- AgCu2Ni9 [C2/m, monoclinic]: GGA-PBEsol (remark: doubtful: it relaxed to a cell whose proportions differ from the given one's by over 8%) net magnetic moment μ 0.41 μ_B/atom
- CuRuCoTi [F-43m, cubic]: r²SCAN net magnetic moment μ 0.37 μ_B/atom
- Fe2PtPd [P4/mmm]: BLYP+SOC net magnetic moment μ 1.61 μ_B/atom
- ScTiAg4 [P4/mmm]: GGA-PBEsol net magnetic moment μ 0.08 μ_B/atom
- MnSr2O2F2 [I4/mmm, tetragonal], on the lattice of Sr2CuO2F2: BLYP+SOC net magnetic moment μ 0.47 μ_B/atom
- CuPd2Fe [P4/mmm, tetragonal], -0.75% uniaxial strain along [001]: optPBE-vdW net magnetic moment μ 0.88 μ_B/atom
- L21 InPd2Mn, -0.75% biaxial strain in the (001) plane: GGA-PBEsol net magnetic moment μ 1.04 μ_B/atom
- Pd4Cr [I4/m, tetragonal]: PBEsol+SOC (remark: not the ground state) net magnetic moment μ 0.65 μ_B/atom
- dimanganese phosphide (Mn2P) [P4/nmm, tetragonal], on the lattice of Mn2As: HSE net magnetic moment μ 2.96 μ_B/atom
- Hg3Mn5S8 [P3m1, trigonal]: HSE (remark: not the ground state) net magnetic moment μ 1.56 μ_B/atom
- MnC2N2SeS [Cm, monoclinic]: vdW-DF2 (remark: not the ground state) net magnetic moment μ 0.71 μ_B/atom
- CoFe2 [P-3m1, trigonal], +3% biaxial strain in the (0001) plane: HSE net magnetic moment μ 2.54 μ_B/atom
- FeLa2KO6 [R-3, rhombohedral]: optPBE-vdW net magnetic moment μ 0.30 μ_B/atom
- GaAl2Ni3Fe3Ta3 [Imm2, orthorhombic]: MS-PBEl net magnetic moment μ 0.50 μ_B/atom
- copper(I) chromite (CuCrO2) [Cmcm, orthorhombic], +1.5% uniaxial strain along [100]: r²SCAN net magnetic moment μ 0.00 μ_B/atom
- V3Ba2O9 [P21, monoclinic], +1.5% uniaxial strain along [001]: HSEsol net magnetic moment μ 0.07 μ_B/atom
- FeLiF6 [R-3, rhombohedral], +1.8% shear strain between [0001] and [11-20]: PBEsol0 net magnetic moment μ 0.38 μ_B/atom
- V2S3Se [Pm, monoclinic]: HSE06+D3(BJ) net magnetic moment μ 0.33 μ_B/atom
- FeMn2Ge3 [Cmmm, orthorhombic]: GGA-PBEsol net magnetic moment μ 0.87 μ_B/atom
- AlFeLa2O6 [I4/m, tetragonal], -1.5% biaxial strain in the (001) plane: GGA-PBEsol (remark: not the ground state; doubtful: two programs disagree under PBEsol) net magnetic moment μ 0.50 μ_B/atom
- PbMoF6 [R-3]: r²SCAN (remark: doubtful: it relaxed to a cell whose proportions differ from the given one's by over 8%) net magnetic moment μ 0.25 μ_B/atom
- MnCo5P [P4/mmm]: LDA net magnetic moment μ 0.25 μ_B/atom
- Fe3VZr2 [R-3m, rhombohedral]: PBEsol+SOC (remark: doubtful: the result may owe much to the strain of another method's geometry) net magnetic moment μ 0.53 μ_B/atom
- NiCaO2 [Cmcm, orthorhombic]: LDA net magnetic moment μ 0.10 μ_B/atom